DFT results

DFT (PBEsol) run on Σ11 (113)[1-10] symmetric tilt grain boundary in fcc Cu, pulled along its normal at 0 K with the lateral lattice held, 22-site bicrystal 2.5 Å across at its narrowest with boundaries 12 Å apart (remark: not checked against measurements; too small to tell from the scatter between runs) finished: change in the ideal tensile strength from the perfect crystal's (that being pulled the same way in its smallest cell) = -1.3 %
RPBE run on Σ11 (113)[1-10] symmetric tilt grain boundary in fcc Ir, pulled along its normal at 0 K with the lateral lattice held, 22-site bicrystal 2.7 Å across at its narrowest with boundaries 13 Å apart (remark: not checked against measurements) finished: change in the ideal tensile strength from the perfect crystal's (that being pulled the same way in its smallest cell) = -25.8 %